Computed values

crystal; space group; functional; result
Ca3Ga2As4; C2/c, no. 15; r2SCAN; mean separation ⟨d⟩ between gallium and its 4 closest neighbors 2.481 Å
InAl4GaN6; Cm, no. 8; r2SCAN; "mean separation ⟨d⟩ between gallium and its 4 closest neighbors 1.975 Å; mean separation ⟨d⟩ between aluminum and its 4 closest neighbors 1.893 Å"